Computed values

trigonal Sn₂In₇ (space group P-31m, #162) by DFT (r2SCAN) → lowest optical phonon at the zone centre (negative if imaginary) 29.60 cm⁻¹
Li2GeSe3 (space group Imm2) by DFT (r2SCAN) → lowest optical phonon at the zone centre (negative if imaginary) 51.09 cm⁻¹
3R-MoS₂ (space group R3m, #160), at 1 GPa by optPBE-vdW → lowest optical phonon at the zone centre (negative if imaginary) 275.9 cm⁻¹
thortveitite-type Sc₂Ge₂O₇, -1.5% biaxial strain in the (100) plane by hybrid DFT (HSE06) → lowest optical phonon at the zone centre (negative if imaginary) 45.29 cm⁻¹
orthorhombic VNO₂F₆ (space group Cmmm, #65), at 1 GPa by HSE06+D3(BJ) → lowest optical phonon at the zone centre (negative if imaginary) 22.07 cm⁻¹
PbAg2S2 (space group P-3m1), on the lattice of BaAg2S2 by DFT (LDA) → lowest optical phonon at the zone centre (negative if imaginary) -44.06 cm⁻¹
tetragonal Ir₃Zr₂Mg (space group P4/mmm, #123) by DFT (PBEsol) → lowest optical phonon at the zone centre (negative if imaginary) 82.44 cm⁻¹
monoclinic Pt₂TiSe₅Te (space group Cm, #8), at 3 GPa by r2SCAN+D3(BJ) → lowest optical phonon at the zone centre (negative if imaginary) 46.19 cm⁻¹
hexagonal ordered GaTe₀.₅Se₀.₅ (space group P-6m2, #187) by rVV10 → lowest optical phonon at the zone centre (negative if imaginary) 19.79 cm⁻¹
rhombohedral Al₂Fe₅ (space group R-3m, #166) by DFT (r2SCAN) → lowest optical phonon at the zone centre (negative if imaginary) 149.5 cm⁻¹
In2Al2PSb2As (space group C2) by DFT (PBEsol) → lowest optical phonon at the zone centre (negative if imaginary) 55.66 cm⁻¹
monoclinic Y2O3 (space group C2/m), +2.25% uniaxial strain along [100] by SevenNet-0+D3(BJ) (machine-learned potential) → lowest optical phonon at the zone centre (negative if imaginary) 87.35 cm⁻¹
tetragonal NiMo₂ (space group I4/mcm, #140), on the lattice of Ta2Ni by PET-OMat-S (machine-learned potential) → lowest optical phonon at the zone centre (negative if imaginary) 88.86 cm⁻¹
RuB2 (space group Pmmn), +2.25% shear strain between [001] and [100] by PET-OMat-S (machine-learned potential) → lowest optical phonon at the zone centre (negative if imaginary) 166.2 cm⁻¹
In2Ga2AsSb3 (space group P-4m2), on the lattice of In2Al2AsSb3 by DFT (r2SCAN) → lowest optical phonon at the zone centre (negative if imaginary) 44.87 cm⁻¹
chalcopyrite SnZnAs₂, -2.4% uniaxial strain along [001] by DFT (PBEsol) (remark: doubtful: differences from other cells or methods may come from unequal k-meshes, smearings or other settings) → lowest optical phonon at the zone centre (negative if imaginary) 57.54 cm⁻¹
CdI2-type HfS₂, at 1 GPa by rVV10 → lowest optical phonon at the zone centre (negative if imaginary) 141.9 cm⁻¹
SrPtCuZn (space group R3m) by PET-OMAD-S (machine-learned potential) → lowest optical phonon at the zone centre (negative if imaginary) 67.95 cm⁻¹
hexagonal AlB₂ (space group P6/mmm, #191) by MACE-MPA-0 (machine-learned potential) → lowest optical phonon at the zone centre (negative if imaginary) 245.0 cm⁻¹
tetragonal CdRbP (space group P4/nmm, #129) by DFT (PBEsol) → lowest optical phonon at the zone centre (negative if imaginary) 71.25 cm⁻¹
cubic InRhMn₂ (space group F-43m, #216), on the lattice of Mn2CoIn by PET-OMat-S (machine-learned potential) → lowest optical phonon at the zone centre (negative if imaginary) 170.2 cm⁻¹
cubic HfMnF₆ (space group Fm-3m, #225) by hybrid DFT (HSE06) → lowest optical phonon at the zone centre (negative if imaginary) 26.93 cm⁻¹
Al2AsSb (space group P3m1) by AM05 → lowest optical phonon at the zone centre (negative if imaginary) 54.32 cm⁻¹
trigonal CdCaO₂ (space group P3₁21, #152) by DFT (r2SCAN) → lowest optical phonon at the zone centre (negative if imaginary) 41.99 cm⁻¹, mean electronic relative permittivity 3.963, long-wavelength refractive index (mean over directions) 1.991, birefringence (extraordinary less ordinary index) 0.003
monoclinic ordered Al₀.₆Ga₀.₄Sb₀.₄As₀.₆ (space group Cm, #8), +1% biaxial strain in the (001) plane, other dimensions held by DFT (r2SCAN) → lowest optical phonon at the zone centre (negative if imaginary) 57.89 cm⁻¹
monoclinic ordered NaInSe₀.₅Te₁.₅ (space group C2, #5) by PET-OMat-S (machine-learned potential) → lowest optical phonon at the zone centre (negative if imaginary) 33.10 cm⁻¹
orthorhombic OsNb₁₁ (space group Immm, #71), at 3 GPa by DFT (r2SCAN) → lowest optical phonon at the zone centre (negative if imaginary) 115.5 cm⁻¹
Cs2Na2Mg4SbAs3 (space group I4mm), -1.2% biaxial strain in the (001) plane by DFT (r2SCAN) → lowest optical phonon at the zone centre (negative if imaginary) 51.43 cm⁻¹, mean electronic relative permittivity 6.231, long-wavelength refractive index (mean over directions) 2.496
LiGaSeS (space group I212121), +1.5% biaxial strain in the (001) plane, other dimensions held by DFT (PBEsol) → lowest optical phonon at the zone centre (negative if imaginary) 84.72 cm⁻¹, mean electronic relative permittivity 5.499, long-wavelength refractive index (mean over directions) 2.345
HgSiS (space group Pmn21) by DFT (PBEsol) → lowest optical phonon at the zone centre (negative if imaginary) 35.99 cm⁻¹
rhombohedral AuZr₂C (space group R-3m, #166) by DFT (PBEsol) → lowest optical phonon at the zone centre (negative if imaginary) 80.06 cm⁻¹
monoclinic V₂MgS₆ (space group C2/m, #12), -1.5% biaxial strain in the (001) plane by DFT (r2SCAN) → lowest optical phonon at the zone centre (negative if imaginary) 87.84 cm⁻¹